Calculated properties

## a-InGaZnO₄ cooled at a rate of 3 × 10¹² K/s, O atom (of a hydroxyl; neighbours Ga at 2.00 Å (which has 5 O), In at 2.17 Å (6 O); H at 0.987 Å; 0.99 Å from the defect) at interstitial H (charge -1; as a hydroxyl; nearest metals Ga at 2.4 Å, In at 2.5 Å, In at 2.8 Å, In at 3.2 Å and Zn at 3.3 Å)
LAK on r²SCAN geometries results
remark: such values missed their lab check; a learned potential made the glass; it may ionize in a larger cell; metals trap two of the electrons, and in HSE06 such forms are almost never as stable as charge +1; includes a lasting rearrangement of the glass; the sign means little, as η is near 1
¹⁷O quadrupole coupling C_Q (eQV_zz/h): -5.18 MHz
quadrupolar asymmetry: 0.91